{"formula": "low-cristobalite SiO2(101) (single-silanol coverage: 4.9 nm⁻²)", "case": "band of the O-H stretch of hydrogen-bonded OH bonded to Si (the lower in wavenumber of 2 such; one mode per cell) at the reacting site after the step Hf-O-H* + AlMe3 → Hf-O-AlMe2* + CH4 (earlier: HfCl4 binds at O-H and loses Cl as HCl, then H2O replaces the grafted group's Cl with OH, releasing HCl (three times)), 1.6 nm² cell", "xc": "r2SCAN+rVV10", "remark": "such values missed their lab check in r2SCAN+rVV10; the product may have lower forms; rough for a hydrogen-bonded group", "anharmonic wavenumber (Morse estimate) [cm-1]": 2788}
{"formula": "β-Si3N4(0001) with NH2 and NH coverages of 6.0 and 6.0 nm⁻²", "case": "band of the symmetric N-H stretch of weakly hydrogen-bonded NH2 bonded to Si (2 modes per cell) at the reacting site after the step N-H* + HfBr4 → N-HfBr3* + HBr, 1.5 nm² cell", "xc": "r2SCAN+rVV10", "remark": "such values missed their lab check in r2SCAN+rVV10; the product may have lower forms; rough for a hydrogen-bonded group", "anharmonic wavenumber (Morse estimate) [cm-1]": 3305}